formula	space group	case	theory	remark	result
bare GaAs (110) substrate	-	Al atom (in C2H6Al; bonded to 2 C, and to 2 As of the surface) of the adsorbed product of the step AlMe3 → AlMe2* + Me*, adsorbate coverage of 0.74 per nm²	HSE06 ΔSCF on r2SCAN+rVV10 geometries	not checked against measurements; the product may have lower forms	XPS chemical shift of Al 2p3/2 with respect to Al bound to 3 C in gaseous trimethylaluminium -1.34 eV
the reaction RuO4* → RuO3* + O* on Ru/Si-terminated CsCl-type RuSi(110) precovered with 14.4 Si per nm²	-	0.97 nm² cell	RPBE//rev-vdW-DF2	the surface itself rearranges; the layer rearranges into a higher form than its reference, and a lower one may exist; it may split as it lands; the barrier may be far too high, as the top wasn't joined to the reactant; no saddle, as the path falls straight to the products; further bonds break past the saddle	maximum energy along the proposed reaction path, relative to the adsorbed reactant 0.46 eV
H diffusion along the coherent interface of Rh(111) with Ru(0001)	-	surface cell ratio 1:1, misorientation 0°, Ru strain ε1 = -0.6%, ε2 = -0.6%	GGA-PBEsol	the same calculation in r2SCAN missed its lab check; an idealized interface	E_segr vs the solute in its ground-state site in bulk Rh (<0 = bound) -0.04 eV
galena (PbS)	Fm-3m	N on S's site	r2SCAN+rVV10 with HSE06 band edges + a hydrogenic model with r2SCAN's band mass	spin-orbit coupling matters here, and is left out; this method missed its lab check	(0/-) CTL above the VBM 0.00 eV; (0/-) CTL below the CBM 0.80 eV
orthorhombic YF3	Pnma	Re-for-Y substitution	r²SCAN	this charge state isn't settled	dNN(Re–F) at q = +1 1.97 angstrom; displacement of Re from the lattice site in charge state +1 0.45 angstrom; dNN(Re–F) at q = 0 2.01 angstrom; displacement of Re from the lattice site in charge state 0 0.59 angstrom; dNN(Re–F) at q = -3 2.07 angstrom; displacement of Re from the lattice site in charge state -3 1.18 angstrom
gas-phase reaction SiH3N(CH3)2 + CH3CH(CH3)OH → SiH3OCH(CH3)2 + HN(CH3)2	-	-	transition-state theory with Eckart tunneling on ωB97M-V//ωB97X-D3(BJ)	this method missed its lab check on rates	log10 of the reaction efficiency k/k_coll at 100 °C in the high-pressure limit -13.6; log10 of the reaction efficiency k/k_coll at 200 °C in the high-pressure limit -12.2; log10 of the reaction efficiency k/k_coll at 300 °C in the high-pressure limit -11.3; log10 of the reaction efficiency k/k_coll at 400 °C in the high-pressure limit -10.6
amorphous oxide with a metal composition of In:Ga:Zn = 1:2:1	-	Ga atom (bonded to 4 O at 1.83 to 1.84 Å), no defects, quench #6	HSE06 on r2SCAN geometries	such values missed their lab check; a learned potential made the glass	⁷¹Ga QCC (C_Q) 17.0 MHz
single Ga adatom on Cl-terminated Si(111) (one Cl per surface Si atom)	-	-	transition-state theory on rev-vdW-DF2 with r2SCAN+rVV10's prefactor	the same calculation in r2SCAN+rVV10 missed its lab check on barriers; only a scale, as the barrier is under 3 kT	jump rate per path along the easiest diffusion direction at 400 °C 1.7e+11 s⁻¹
layered hexagonal phase of Al0.75Sc0.25N with silicon on 6.25% of the cation sites and a compensating cation-vacancy concentration of 2.08% of those sites, constrained to stay flat	-	lattice-matched in plane to wurtzite (0001), biaxially strained by 0%, one SQS supercell (Al32Sc12Si3N48)	HSE06 on r2SCAN+rVV10 geometries	not checked against measurements	valence-band edge referenced to that of the wurtzite film, with anion-site alignment 0.58 eV; E_CBM − E_CBM(wurtzite film), aligned at the anions -0.37 eV
Ta	Im-3m	interstitial Ar diffusion, at 1 bar Ar, assuming a dilute solution and no compound formation	RPBE + harmonic transition-state theory on rescaled r2SCAN geometries and vibrations	not checked against measurements	base-10 logarithm of the permeability in atoms per meter per second at 100 °C -115.6; base-10 logarithm of the permeability in atoms per meter per second at 400 °C -57.3; base-10 logarithm of the permeability in atoms per meter per second at 800 °C -30.3
hexagonal La2O3	P-3m1	C-for-La substitution, net spin moment: 1 μB for charge -2, 2 μB for charge -3, metastable defect configuration for charge -3	DD-r2SCAN	it has rearranged away from the named sites; one charge is never the lowest (negative U); the same atoms are lower as another defect; one vibration describes it poorly; from an extrapolated curve; such barriers missed their lab check, and real ones can be far lower	classical electron trapping barrier from configuration-coordinate potential energy curves, defect charge -2 before capture 0.04 eV; non-radiative electron-capture barrier by Marcus theory, starting from charge state -2 0.05 eV
low-density amorphous InGaZnO4 (5.24 g/cm³)	-	In atom (with a share of the trapped electrons; neighbours O at 2.10, 2.25, 2.26 and 2.30 Å; nearest metal In at 2.74 Å; 1.98 Å from the defect) at an O vacancy with one H 3.9 Å away (charge -1; as H on metal; the missing O was bonded to 2 In and 1 Ga; the metals nearest to the vacant site are In at 1.6 Å, In at 2.0 Å, In at 2.9 Å, In at 3.5 Å and Ga at 3.5 Å)	r²SCAN	such values missed their lab check, which had only other elements; a learned potential made the glass; metals trap two of the electrons, and in HSE06 such forms are almost never as stable as charge +1	¹¹⁵In NMR quadrupolar coupling parameter C_Q -376 MHz; quadrupole asymmetry parameter η 0.34
chlorinated α-Al2O3(0001) (5.1 nm⁻² terminal Cl, 5.1 nm⁻² bridging OH)	-	reaction O-H* + BCl3 → O-BCl2* + HCl (first ligand exchange), lateral cell size 1.37 nm²	RPBE//r2SCAN+rVV10	not checked against measurements; other bonds change too	E_rxn (non-interacting reactants to non-interacting products) 1.94 eV; reaction energy ΔEr before product desorption, referenced to the separated reactants 1.96 eV; desorption energy of the gas-phase product -0.02 eV
Ti2N	P4_2/mnm	interstitial Pd diffusion	PBEsol on r2SCAN geometries	not checked against measurements	energy barrier for migration parallel to [001] 0.56 eV; Em (3D) 2.52 eV; highest saddle-point energy along the Pd diffusion path relative to bulk Pd 4.28 eV
SiH3SiHSiH3 adsorbed on a silicon-terminated CoSi2(111) slab precovered with 5.4 cobalt atoms per nm²	-	lateral cell area: 1.12 nm²	rev-vdW-DF2	an adsorbed state may be short-lived	shortest Si–Co bond length between adsorbate and surface 2.25 angstrom; shortest H–Co bond length between adsorbate and surface 1.59 angstrom; d_min(Si_ads-Si_surf) 2.67 angstrom; length of the longest Si-H bond within the adsorbed species 1.76 angstrom; Si–Si bond distance in the adsorbate 2.37 angstrom
θ-TaN(0001), with a full layer of NH in the places of the next N	-	Si atom (in C3H9Si; bonded to 3 C, and to N of the surface) of the adsorbed product of the step N-H* + SiMe3(NMe2) → N-SiMe3* + HNMe2, coverage 1.12 per nm²	r2SCAN ΔSCF on r2SCAN+rVV10 geometries	not checked against measurements; an idealized termination; the program warned about the relaxation's electronic state; the slab is probably too thin, so it may be 0.4 eV off; the product may have lower forms	initial-state part of the Si 2p3/2 shift (relative to Si bonded to N and 3 C in gaseous SiMe3(NMe2), after adding the adsorbate-free surface's work function) -0.55 eV
amorphous Ga2O3	-	Ga atom (bonded to 4 O; 1.92 Å from the defect) at an O vacancy (charge +2; the missing O was bonded to 3 Ga; nearest metals Ga at 1.9 Å, Ga at 2.4 Å, Ga at 2.7 Å, Ga at 3.0 Å and Ga at 3.2 Å)	r²SCAN	such values missed their lab check; a learned potential made the glass	⁷¹Ga QCC (C_Q) -16.2 MHz; quadrupole asymmetry parameter η 0.23
amorphous In-Ga-O with In:Ga = 1:2	-	In atom (neighbours O at 2.02, 2.13, 2.14, 2.16, 2.19 and 2.50 Å; nearest metal Ga at 3.13 Å), no defects, quench #7	HSE06 ΔSCF on r2SCAN geometries	not checked against measurements; a learned potential made the glass	In 3d core-level shift (CLS) from the mean In binding energy in the pristine film -0.39 eV
[Pt(NO3)(OH)3(H2O)2] in water	-	octahedral, singlet, ligand bound by 1 O; ligand, in any protonation state: nitrate	ωB97M-V/SMD//B3LYP-D4 with no outer waters	-	net atomic charge of platinum from intrinsic atomic orbitals 1.72 e; sum of IAO partial charges over the atoms of the NO3 ligand -0.71 e; ⟨q_IAO⟩ of the H₂O ligands 0.20 e; average OH ligand charge (IAO) -0.47 e; IAO charge on the most positive H 0.450 e
polar orthorhombic HfO2	Pca2_1	N–Mg complex (N_O–Mg_Hf), charge +2, spin 1/2, on the O site with 3 Hf at a mean 2.10 Å, about C1 symmetry, nucleus: O with 1 N at 1.34 Å, 1 Mg at 2.09 Å and 2 Hf at 2.39 to 2.83 Å, 1.34 Å from the atom with the most spin	DD-PBE0 on HSE06 geometries	the electron may be partly the host's own	isotropic hyperfine interaction with the oxygen-17 nucleus -20.5 MHz; anisotropic part b of the ¹⁷O hyperfine interaction (A∥ = a_iso + 2b) -36.5 MHz; ¹⁷O CQ -12.3 MHz; net unpaired spin inside the atomic Voronoi polyhedron 0.198 electrons
SiO2 on pseudomorphic Si0.75Ge0.25(110) with the in-plane lattice constant of Si	-	Si dangling bond (backed by three Si, a centre of the Pb family) near the interface, 0.7 Å into the Si0.75Ge0.25 from interface 2, total charge 0, reaction: Si-H + HF → Si-F + H2	HSE	one path at one site in one model; an end point may not be fully relaxed; the path dips below its start; not checked against measurements	relative energy of the initial configuration (zero: neutral passivated defect alone + gaseous HF) 0.67 eV
beta-Si3N4 (0001) (clean surface)	-	Si atom (in C6H14NSi; bonded to 2 H and N, and to N of the surface) of reacted SiH3(NiPr2) (split into C6H14NSi (on N and Si), H (on Si) and 2 × H (on N)), adsorbate coverage of 0.67 per nm²	r2SCAN ΔSCF on r2SCAN+rVV10 geometries	its lab check passed, but had no case like this; the surface is metastable, as it has a lower form; other products may be lower	Si 2p3/2 BE (vs. E_vac of the adsorbate-free surface, one-point calibration to experiment) 106.49 eV; Si 2p3/2 binding energy shift relative to the substrate peak -0.32 eV; Si 2p3/2 initial-state shift vs. the substrate line -0.59 eV; final-state component of the Si 2p3/2 CLS (referenced to the substrate line) 0.27 eV
second transition state in the aqueous cleavage of the Si-N bond of SiCl(OH)2-NHSiH3 (a cluster model of nitride with leftover Cl) by HF with H3PO4	-	3 further explicit waters, etchant at 1 mol/L, its parts already together, associative path; at this point: H transfer	B3LYP-D4/C-PCM	-	interatomic distance r(Si-N) for the bond to the departing group 1.791 angstrom; abs(ν_imag) 843 cm^-1
aqueous HF2⁻-induced Ge–Ge bond cleavage in Ge(OGeH3)3–GeH3, a cluster model for germanium beneath its native oxide	-	with 3 extra explicit water molecules and 1 M etchant, via an associative route	ωB97M-V/SMD//B3LYP-D4	this method missed its lab check	ΔG(separated reactants → reactant complex) at 25 °C 17.2 kJ mol⁻¹; ΔG of TS1 for Ge-F bond formation at 25 °C with respect to the separate reactants 52.3 kJ mol⁻¹; G(first intermediate, adduct) − G(separated reactants) at 25 °C 30.2 kJ mol⁻¹; Gibbs free energy of the second intermediate (bond cleaved, new group on the central atom) relative to the separated reactants at 25 °C 126.4 kJ mol⁻¹; free energy of the H-transfer transition state TS3 relative to the isolated reactants at 25 °C 127.7 kJ mol⁻¹; free energy of the product complex with respect to the isolated reactants at 25 °C -11.5 kJ mol⁻¹
amorphous Ga-Zn-O with Ga:Zn = 2:1	-	O atom (bonded to 2 Ga and 1 Zn; 2.48 Å from the defect) at an O vacancy holding two H (charge 0; as two H on metals; the missing O was bonded to 2 Ga and 1 Zn; nearest metals Ga at 1.7 Å, Ga at 1.9 Å, Zn at 2.0 Å, Zn at 3.0 Å and Ga at 3.1 Å)	r²SCAN	such values missed their lab check; a learned potential made the glass	nuclear quadrupole coupling constant C_Q of ¹⁷O 5.39 MHz; quadrupole asymmetry parameter η 0.71
zinc interstitial in amorphous W64B20N16	-	initial guess: largest voids, structure relaxed, mean across sites	PBEsol on r2SCAN geometries	not checked against measurements; a learned potential made the glass	incorporation energy with respect to bulk Zn 0.98 eV
near-interface Ga dangling bond (N3 backbonds) + SH, Si3N4 on polar GaN	-	distance from interface 1 0.6 Å, within GaN, (0001) Ga-face in contact with Si3N4	TASK	one site in one model; the glass itself may hold the carrier; a lower structure may be missing; the passivant also bonds to other atoms; a nearby site is lower; a lower state of another sort isn't counted; its depth differs with its charge; the same calculation in HSE06 missed its lab check	thermodynamic charge transition level ε(+2/0) referenced to the GaN valence band maximum 0.39 eV
gaseous CH2=CHCN	-	name: acrylonitrile	G0W0@ωB97X-D3(BJ)//ωB97X-D3(BJ)	-	binding energy of occupied level 1 counted down from the HOMO, degenerate levels counted once 11.1 eV; binding energy of occupied level 2 counted down from the HOMO, degenerate levels counted once 12.7 eV; binding energy of occupied level 3 counted down from the HOMO, degenerate levels counted once 13.4 eV; binding energy of occupied level 4 counted down from the HOMO, degenerate levels counted once 13.8 eV; binding energy of occupied level 5 counted down from the HOMO, degenerate levels counted once 14.9 eV; binding energy of occupied level 6 counted down from the HOMO, degenerate levels counted once 16.7 eV
clean Mo(110)	-	F atom (bonded to Ta, and to 2 Mo of the surface) of intact adsorbed TaF5, adsorbate coverage of 0.89 per nm²	PBEsol ΔSCF on r2SCAN+rVV10 geometries	not checked against measurements; partly dissociated, with a bond stretched by over 18%	ΔEB(F 1s) + Φ(adsorbate-free surface), relative to the average over 5 F bonded to Ta in gaseous TaF5 -3.82 eV
hydroxylated anatase TiO2(001) with 4.7 terminal OH/nm²	-	reaction O-Ti(NEtMe)3* + H2O → O-Ti(NEtMe)2(OH)* + HNEtMe (co-reactant's ligand exchange; following O-H* + Ti(NEtMe)4 → O-Ti(NEtMe)3* + HNEtMe; the grafted Ti is bonded to one O of the surface), lateral cell area of 1.28 nm²	r2SCAN+rVV10	the saddle covers only a later part of the step; the starting surface has a lower form	minimum possible magnitude of the imaginary frequency at the saddle point 314 cm^-1
cubic diamond (C)	-	Mg–As complex (Mg_C–As_C), charge 0, spin 1/2, about C3v symmetry, nucleus: C with 4 C at 1.53 to 1.54 Å, 6.1 Å from the atom with the most spin, mean of 3 alike	HSE	-	¹³C hyperfine A-tensor eigenvalue closest to zero 6.05 MHz; middle principal component of the carbon-13 HFC tensor (ordered by magnitude) 6.13 MHz; ¹³C hyperfine tensor eigenvalue with the largest absolute value 8.34 MHz; core polarisation term of the ¹³C isotropic HFCC -0.61 MHz
NiI2 surface species on NiSi(010) with Ni and Si in the outermost layer (axis lengths b < a < c)	-	-	detailed balance with unit sticking on RPBE//rev-vdW-DF2	the same calculation in rev-vdW-DF2 missed its lab check on binding energies	log10(k_des/s⁻¹) at 200 °C -13.5; log10(k_des/s⁻¹) at 300 °C -8.1; log10(k_des/s⁻¹) at 400 °C -4.4